DFT results

Formula; Symmetry; Functional; States at the Fermi level [per eV per atom]
Ta3WMn2; P4/mmm, tetragonal; r2SCAN; 0.67
FeTaTe5; Cmcm, orthorhombic; r2SCAN+rVV10; 0.36
BaSr4In2; R-3m; r2SCAN; 0.17
Pd2AgSb; Fm-3m, cubic; r2SCAN; 0.48